Calculated properties

At the r2SCAN+rVV10 level, a surface Si atom (bonded to H and 3 Si; 1.1 Å below the adsorbate-free surface's top heavy atom) beside reacted H2S (split into SH (on Si) and H (on Si)) on bare Si(111), with adatoms and rest atoms (2×2) (areal coverage of 0.65 per square nanometer) (remark: the real surface's full reconstruction is left out; other products may be lower) shows a Si–H bond length of 1.49 angstrom and a r(Si-Si) of 2.34 angstrom.